Simulation summary

With PBE+U, we obtain for K<sub>3</sub>Fe<sub>2</sub>CoF<sub>9</sub> (P4/mmm) a formation energy of -2.75 eV per atom.